First-principles data

We ran HSE06 + SOC on InGa7As8 (space group F-43m) and found that its undoped conductivity σ divided by scattering time τ at 600 K is 0.00020 ×10¹⁸ per Ω m s and its undoped conductivity σ divided by scattering time τ at 900 K is 0.0092 ×10¹⁸ per Ω m s.